Compound & Symmetry & Theory & Result \\
\hline
Fe$_{3}$MnSi$_{8}$ & P4/mmm & DFT-r2SCAN & states at the Fermi level per eV per atom of its element (Mn 3d) 1.22; states at the Fermi level per eV per atom of its element (Fe 3d) 0.60; states at the Fermi level per eV per atom of its element (Si 3p) 0.099 \\
InV$_{2}$Ti$_{2}$ & I4/mmm & DFT-r2SCAN & states at the Fermi level per eV per atom of its element (Ti 3d) 1.08; states at the Fermi level per eV per atom of its element (V 3d) 0.84; states at the Fermi level per eV per atom of its element (In 5s) 0.011; states at the Fermi level per eV per atom of its element (In 5p) 0.19 \\
Mn$_{2}$Mo$_{3}$TiB$_{4}$ & Amm2 & DFT-r2SCAN & states at the Fermi level per eV per atom of its element (Ti 3d) 0.65; states at the Fermi level per eV per atom of its element (Mo 4d) 0.56; states at the Fermi level per eV per atom of its element (Mn 3d) 0.55; states at the Fermi level per eV per atom of its element (B 2p) 0.069 \\
Al$_{5}$W & R$\bar{3}$c & DFT-r2SCAN & states at the Fermi level per eV per atom of its element (W 5d) 0.45; states at the Fermi level per eV per atom of its element (Al 3p) 0.14 \\
AgRhZr$_{4}$ & Cmmm & DFT-r2SCAN & states at the Fermi level per eV per atom of its element (Zr 4d) 0.49; states at the Fermi level per eV per atom of its element (Rh 4d) 0.36; states at the Fermi level per eV per atom of its element (Ag 4d) 0.051 \\
Zn$_{2}$LaP$_{2}$ & P$\bar{3}$m1 & DFT-r2SCAN & states at the Fermi level per eV per atom of its element (La 5d) 0.98; states at the Fermi level per eV per atom of its element (La 4f) 0.14; states at the Fermi level per eV per atom of its element (Zn 3d) 0.012; states at the Fermi level per eV per atom of its element (P 3p) 0.15 \\
In$_{4}$Ir$_{2}$Y$_{5}$ & Pbam & DFT-r2SCAN & states at the Fermi level per eV per atom of its element (Y 4d) 0.57; states at the Fermi level per eV per atom of its element (Ir 5d) 0.31; states at the Fermi level per eV per atom of its element (In 5s) 0.034; states at the Fermi level per eV per atom of its element (In 5p) 0.43 \\
Al$_{16}$Ir$_{3}$Sc$_{4}$ & P4/mmm & DFT-r2SCAN & states at the Fermi level per eV per atom of its element (Sc 3d) 0.38; states at the Fermi level per eV per atom of its element (Ir 5d) 0.19; states at the Fermi level per eV per atom of its element (Al 3p) 0.14 \\
Y$_{2}$Si$_{3}$ & Cmcm & DFT-r2SCAN & states at the Fermi level per eV per atom of its element (Y 4d) 0.43; states at the Fermi level per eV per atom of its element (Si 3p) 0.21 \\
Ga$_{3}$Pd$_{12}$W & P4/mmm & DFT-r2SCAN & states at the Fermi level per eV per atom of its element (W 5d) 0.86; states at the Fermi level per eV per atom of its element (Pd 4d) 0.44; states at the Fermi level per eV per atom of its element (Ga 4s) 0.13; states at the Fermi level per eV per atom of its element (Ga 4p) 0.16 \\
Ir$_{6}$Rh$_{5}$V & Immm & DFT-r2SCAN & states at the Fermi level per eV per atom of its element (V 3d) 0.88; states at the Fermi level per eV per atom of its element (Rh 4d) 0.97; states at the Fermi level per eV per atom of its element (Ir 5d) 0.85 \\
PdNi$_{2}$Ge$_{2}$ & Pm & DFT-r2SCAN & states at the Fermi level per eV per atom of its element (Ni 3d) 0.48; states at the Fermi level per eV per atom of its element (Pd 4d) 0.27; states at the Fermi level per eV per atom of its element (Ge 4s) 0.057; states at the Fermi level per eV per atom of its element (Ge 4p) 0.32 \\
ZnFeTi & I4mm & DFT-r2SCAN & states at the Fermi level per eV per atom of its element (Ti 3d) 0.70; states at the Fermi level per eV per atom of its element (Fe 3d) 1.02; states at the Fermi level per eV per atom of its element (Zn 3d) 0.017 \\
Zn$_{5}$Pt$_{6}$Ti & C2/m & DFT-r2SCAN & states at the Fermi level per eV per atom of its element (Ti 3d) 0.74; states at the Fermi level per eV per atom of its element (Pt 5d) 0.13; states at the Fermi level per eV per atom of its element (Zn 3d) 0.008 \\
NiMoSi & P2$_{1}$/m & DFT-r2SCAN & states at the Fermi level per eV per atom of its element (Mo 4d) 1.30; states at the Fermi level per eV per atom of its element (Ni 3d) 0.67; states at the Fermi level per eV per atom of its element (Si 3p) 0.12 \\
ZnPd$_{3}$Ti & C2/m & DFT-r2SCAN & states at the Fermi level per eV per atom of its element (Ti 3d) 1.04; states at the Fermi level per eV per atom of its element (Pd 4d) 0.17; states at the Fermi level per eV per atom of its element (Zn 3d) 0.009 \\
Zr$_{5}$CuS$_{10}$ & P1 & DFT-r2SCAN & states at the Fermi level per eV per atom of its element (Cu 3d) 0.14; states at the Fermi level per eV per atom of its element (Zr 4d) 0.85; states at the Fermi level per eV per atom of its element (S 3p) 0.11 \\
NiSmGe$_{2}$ & Cmcm & DFT-r2SCAN & states at the Fermi level per eV per atom of its element (Sm 5d) 0.49; states at the Fermi level per eV per atom of its element (Ni 3d) 0.49; states at the Fermi level per eV per atom of its element (Ge 4s) 0.053; states at the Fermi level per eV per atom of its element (Ge 4p) 0.23 \\
La2Pd3Ga4Sn & P-4m2 & DFT-r2SCAN & states at the Fermi level per eV per atom of its element (La 5d) 0.88; states at the Fermi level per eV per atom of its element (La 4f) 0.085; states at the Fermi level per eV per atom of its element (Pd 4d) 0.22; states at the Fermi level per eV per atom of its element (Ga 4s) 0.044; states at the Fermi level per eV per atom of its element (Ga 4p) 0.48; states at the Fermi level per eV per atom of its element (Sn 5s) 0.040 \\
Al$_{3}$Ni$_{4}$Sc & R$\bar{3}$m & DFT-r2SCAN & states at the Fermi level per eV per atom of its element (Sc 3d) 0.48; states at the Fermi level per eV per atom of its element (Ni 3d) 0.41; states at the Fermi level per eV per atom of its element (Al 3p) 0.25 \\
Sn$_{3}$GaAu & C2/c & DFT-r2SCAN & states at the Fermi level per eV per atom of its element (Au 5d) 0.095; states at the Fermi level per eV per atom of its element (Ga 4s) 0.10; states at the Fermi level per eV per atom of its element (Ga 4p) 0.28; states at the Fermi level per eV per atom of its element (Sn 5s) 0.083; states at the Fermi level per eV per atom of its element (Sn 5p) 0.42 \\
Sn$_{3}$Gd$_{5}$O & I4/mcm & DFT-r2SCAN & states at the Fermi level per eV per atom of its element (Gd 5d) 0.50; states at the Fermi level per eV per atom of its element (Gd 4f) 0.002; states at the Fermi level per eV per atom of its element (Sn 5s) 0.007; states at the Fermi level per eV per atom of its element (Sn 5p) 0.077; states at the Fermi level per eV per atom of its element (O 2p) 0.026 \\
AuPtNb & Cmcm & DFT-r2SCAN & states at the Fermi level per eV per atom of its element (Nb 4d) 0.96; states at the Fermi level per eV per atom of its element (Pt 5d) 0.38; states at the Fermi level per eV per atom of its element (Au 5d) 0.097 \\
RuVTi & P3m1 & DFT-r2SCAN & states at the Fermi level per eV per atom of its element (Ti 3d) 0.65; states at the Fermi level per eV per atom of its element (V 3d) 1.02; states at the Fermi level per eV per atom of its element (Ru 4d) 0.28 \\